- Cu₂AuSn (No. 225), constrained to the Cu₂NiSn lattice: WC density of electronic states g(E) within roughly 0.2 eV on either side of the Fermi level 0.209 states/eV per atom, mean carrier speed at the Fermi energy 12.42 10⁵ m/s
- 1T-TiSe2 (P-3m1), at 2 GPa: DFT (LDA) density of electronic states g(E) within roughly 0.2 eV on either side of the Fermi level 0.324 states/eV per atom, mean carrier speed at the Fermi energy 4.003 10⁵ m/s
- BaTe3 (P-421m): DFT-PBEsol C33 46.06 GPa, C44 29.98 GPa, VRH Poisson's ratio 0.248, longitudinal acoustic velocity (polycrystalline average) 3.040 km s⁻¹, vt (polycrystal) 1.760 km s⁻¹, Debye characteristic temperature from elastic data 180.7 K
- Cs₂MnCl₆ (No. 225): MACE-MPA-0 (machine-learned potential) longitudinal acoustic velocity (polycrystalline average) 2.096 km s⁻¹, vt (polycrystal) 1.299 km s⁻¹, Debye characteristic temperature from elastic data 133.2 K
- Co3Ni3Cd2N2 (P-4m2): BLYP (remark: doubtful: it includes the strain energy of another functional's geometry) ΔE vs. Pmmm order 2.007 meV per atom
- CuSb₂Au (No. 65): DFT-PBE minimum optical phonon frequency ω_min at the Γ point (imaginary modes negative) -38.72 cm⁻¹
- Mn₃Fe₃Ga₂ (No. 12), (010) in-plane biaxial strain of +2.4%: optB86b-vdW total magnetic moment per atom 1.2 μB per atom
- tetragonal BaTiO3 (P4mm), +0.8% biaxial strain in the (100) plane: r2SCAN+D3(BJ) strain energy per atom 1.199 meV per atom, direction-averaged in-plane stress σip (positive for tension) 1.852 GPa